Simulation summary

Calculations on EuGe$_2$ (Cmmm) with r²SCAN yield a Ge NQCC (absolute value) of 39.0 MHz and a highest pure quadrupole resonance frequency of germanium of 6.25 MHz.